BaIn4Si3 (P4/mmm)
functional: LAK
density of states within about 0.4 eV of the Fermi level: 0.416 states/eV per atom

Cu3Al (P4/mmm), neutral Cu-on-Al antisite, 32-atom cell
functional: PBE
density of states within about 0.4 eV of the Fermi level: 0.316 states/eV per atom

NbMoS2Se2 (P3m1), neutral Se vacancy (V_Se) (site 1 of 4), cell size N_atoms = 36
functional: r2SCAN+D3(BJ)
density of states within about 0.4 eV of the Fermi level: 0.426 states/eV per atom

NaLiFe2As2 (P4mm), P atom occupying an As lattice site (P_As) (site 2 of 2), 1 in every 8 substituted
functional: PBEsol
density of states within about 0.4 eV of the Fermi level: 0.594 states/eV per atom

VWN2 (P-6m2), Co atom occupying a vanadium lattice site (Co_V) (site 1 of 2), 16.7% Co substitution
functional: LDA
density of states within about 0.4 eV of the Fermi level: 0.440 states/eV per atom
spin polarisation near the Fermi level: -5.54 %
net spin moment of the cell: 0.928 μB
largest spin moment on one atom: 0.848 μB

SrSi2 (Fddd)
functional: PBE
remark: doubtful
density of states within about 0.4 eV of the Fermi level: 0.290 states/eV per atom

ReSSe (R3m)
functional: rev-vdW-DF2
density of states within about 0.4 eV of the Fermi level: 0.651 states/eV per atom

TiNiSi2 (Pmmm), biaxially strained by +1.5% in the (010) plane (tetragonal {110})
functional: PBEsol
density of states within about 0.4 eV of the Fermi level: 0.521 states/eV per atom

Hf2WTiO8 (Cmmm), neutral O vacancy (V_O) (next to 2 Hf and 1 Ti), cell size N_atoms = 24
functional: PBEsol
density of states within about 0.4 eV of the Fermi level: 0.529 states/eV per atom

ZrHfCN (P4/mmm)
functional: PBEsol
density of states within about 0.4 eV of the Fermi level: 0.225 states/eV per atom

Ti (Fm-3m)
functional: PW91
density of states within about 0.4 eV of the Fermi level: 1.630 states/eV per atom

Nb3VN4 (P-6m2), C atom occupying a N lattice site (C_N) (next to 6 Nb), 25% C substitution
functional: LDA
density of states within about 0.4 eV of the Fermi level: 0.376 states/eV per atom

TaWTe4 (P-6m2)
functional: MS2
density of states within about 0.4 eV of the Fermi level: 0.435 states/eV per atom

AlB2-type YB2 (P6/mmm), neutral native B interstitial (B_i), biaxially strained by -1% in the (0001) plane, cell of 36 atoms
functional: PBE
density of states within about 0.4 eV of the Fermi level: 0.312 states/eV per atom

HfPt2Se3Te3 (P3m1), La substituting for Hf, 1 in 4
functional: optB88-vdW
remark: doubtful: the average over energy may be far from the value at the Fermi level itself, and can even change the other way
density of states within about 0.4 eV of the Fermi level: 0.241 states/eV per atom

C15 KBi2, neutral antisite K on the Bi sublattice (K_Bi), cell size N_atoms = 24
functional: SCAN
remark: doubtful: the k-mesh, or the interpolation on it, may be too coarse
density of states within about 0.4 eV of the Fermi level: 0.268 states/eV per atom